Simulation summary

- Zr2AuAl2 (space group C2/m), Cd substituting for Au, 1 in 6: r2SCAN substitution energy E_sub 1.38 eV
- monoclinic ZrHfAs2S2 (space group C2), neutral Hf vacancy defect, 30-atom simulation cell: PBEsol DOS within ~0.4 eV of EF 0.288 states/eV per atom
- Ir2Cr, thin (001)-oriented layer, ~8 Å thick ({0001} of the parent hexagonal lattice), outermost Ir replaced by Co: PBEsol (remark: doubtful) DOS within ~0.2 eV of EF 1.239 states/eV per atom, near-EF spin polarization 32.46 %, max. atomic spin moment ms 2.633 Bohr magnetons
- monoclinic Mo2W3TaN6 (space group Cm), neutral Mo vacancy defect (site 1 of 2), 36-atom simulation cell: BEEF-vdW DOS within ~0.4 eV of EF 0.390 states/eV per atom